Simulation summary

GaBNSb [R3m], Zn substituting for B, 1 in 7 by PET-OMat-S (machine-learned potential) (remark: doubtful: it includes the strain energy of another functional's geometry) → substitution energy E_sub 0.91 eV
perovskite calcium titanate(100) surface [Pnma], 10.9 Å slab by DFT (PBEsol) → specific surface energy 1.06 J m⁻²
PtNiGe [Pmmn], Cu substituting for Ni, 25% Cu by DFT (PBEsol) → unit-cell parameter a 2.798 Å, b-axis lattice constant 3.754 Å, unit-cell edge length c 7.898 Å, average bond length at the dopant site (13 nearest neighbors) 2.666 Å, volume change per atom 1.172 %
Sb₂S₃ (antimony sulfide) [R3̄m], nanosheet, 1 layer thick by PET-OMAD-S+D3(BJ) (machine-learned potential) → energy of cleavage 0.57 J m⁻²
TlSe-type thallium indium ditelluride(101) surface, 8.1 Å slab by DFT-LDA → E_vac − E_VBM 4.91 eV
AlInO3 [R32] by SevenNet-l3i5+D3(BJ) (machine-learned potential) → modulus of rigidity (Hill average) 87.49 GPa, modulus of elasticity (Hill average) 228.6 GPa, elastic stiffness c11 347.0 GPa, elastic stiffness c12 172.0 GPa, elastic stiffness c13 118.6 GPa, elastic stiffness c33 282.8 GPa
PtNiGeSi [Pmn2₁] by DFT (PBE) → V/N 14.7 Å³ per atom
WTaS₄ [P6̄m2], Sb_S defect (next to 3 W), substitution level 1/16 by PBE+D3(BJ) → substitution energy E_sub 2.57 eV
zinc-blende indium phosphide(110) surface [F4̄3m], 12.6 Å slab by HSE06@PBE → calculated direct gap Eg,dir 1.617 eV [experiment: bulk InP (zinc-blende, F-43m): band gap = 1.29 eV]
In₂CTe(112̄0) surface [R3m], 3.9 Å slab by DFT (PBEsol) → electron affinity χ 3.94 eV
WMoO₄ [Cm] by HSE06@PBE → calculated energy band gap 1.59 eV
InGa₂P₂Sb(112̄0) surface [P3m1], 8.1 Å slab by DFT (PBEsol) → mean distance to the closest neighbouring atom 2.442 Å, film thickness t from the outermost nuclear positions 7.682 Å, shortest interatomic distance 2.328 Å
GaAlPSb [R3m], neutral V_P defect, 28-site supercell, all Δμ = 0 relative to the elemental phases by PET-OMAD-S (machine-learned potential) → defect formation enthalpy ΔHf 2.58 eV
vacancy-ordered double perovskite Rb2PdCl6 [Fm-3m], (111) surface, 5.7 Å film by vdW-DF → electron affinity χ 5.07 eV
CsKSnCl₆ [F4̄3m] by HSE06@PBE → calculated energy band gap 3.88 eV
rhombohedral graphite (carbon) [R3̄m], nanosheet, 3-layer by rev-vdW-DF2 → mean distance to the closest neighbouring atom 1.423 Å, thickness excluding van der Waals radii 6.658 Å, average interlayer spacing 3.329 Å
ZrGeTe₄ [Cmc2₁], nanosheet, 1 layer thick by HSE06 hybrid DFT → calculated direct gap Eg,dir 1.339 eV
MnSb (manganese antimonide) [P6₃/mmc] by DFT (PBEsol) → unit-cell parameter a 3.988 Å, unit-cell edge length c 5.458 Å, D_calc 7.807 g/cm3, mean distance to the closest neighbouring atom 2.676 Å, shortest interatomic distance 2.676 Å [experiment: a = 4.14 Å (hexagonal, X-ray diffraction), density = 6.9 g/cm³ (hexagonal, 298 K)]
zinc-blende SiGe(110) surface, 9.8 Å thick hydrogen-passivated film by HSEsol → E_vac − E_VBM 4.95 eV
Al2PAs [R3m], (11-20) surface, 7.9 Å film by HSE06 hybrid DFT → calculated direct gap Eg,dir 2.253 eV
4H-silver(0001) surface [P6₃/mmc], 12.1 Å slab by SCC-DFTB (tight binding) → specific surface energy 1.07 J m⁻² [experiment: Ag (Fm-3m): mean surface energy = 1.13 J/m² (solid-vapor interface)]
antifluorite potassium hexachloroplatinate(IV), (110)-oriented surface, 10.3 Å slab by DFT (PBEsol) → E_vac − E_VBM 6.87 eV
K₄ZnPAs [R3m] by DFT (PBEsol) → conduction-band effective mass 0.25 m₀
GeSi₂O₆ [C2], neutral Cuᵢ defect, 36-site supercell, all Δμ = 0 relative to the elemental phases by SevenNet-0 (machine-learned potential) → defect formation enthalpy ΔHf 2.44 eV
HgCd₂S₂Se(112̄0) surface [P3m1], 8.4 Å slab by DFT (PBEsol) → specific surface energy 0.32 J m⁻²
Si₇Ge [P4̄3m] by r2SCAN meta-GGA → calculated energy band gap 0.59 eV
MnSe (manganese selenide) [R3̄m], Cl_Se defect, substitution level 1/14 by DFT (PBEsol) → unit-cell parameter a 3.735 Å, unit-cell edge length c 9.182 Å, average bond length at the dopant site (6 nearest neighbors) 2.805 Å, volume change per atom -0.454 %
erniggliite (Tl₂As₂SnS₆), Pb_As defect, substitution level 1/6 by r2SCAN meta-GGA → net spin magnetisation per cell 0.998 Bohr magnetons, largest local magnetic moment (spin contribution) 0.074 Bohr magnetons
rock-salt magnesium selenide [Fm3̄m] by DFT (PBE) → unit-cell parameter a 5.508 Å, D_calc 4.105 g/cm3, mean distance to the closest neighbouring atom 2.754 Å, average distance from Mg to its 6 nearest neighbors 2.754 Å [experiment: a = 5.45 Å (rock-salt, 298 K), density = 4.21 g/cm³ (rock salt)]
LiNiOS [P3m1] by DFT (PBEsol) → density of states within about 0.4 eV of the Fermi energy 0.506 states/eV per atom
Li₄H₈O₄Br₃Cl [Pm], Ni_Li defect (site 3 of 3), 25% Ni substitution by revTPSS → net spin magnetisation per cell 1 Bohr magnetons, largest local magnetic moment (spin contribution) 0.927 Bohr magnetons
InGaSeTe [P3m1], nanosheet, 1 layer thick by PET-OMAD-S+D3(BJ) (machine-learned potential) → E_form -0.23 eV per atom